Ge3Si3N8 in P-6 (-3% biaxial strain in the (0001) plane, other dimensions held) was studied in PET-OMat-S (machine-learned potential), where its energy relative to the unstrained cell equals 32.53 meV/atom and its mean in-plane stress, positive in tension equals -15.52 GPa.
cadmium pyrophosphate in C2/m was studied in DFT (PBE), where its transverse speed of sound in a polycrystal equals 2.864 km/s and its elastic Debye temperature equals 407.2 K.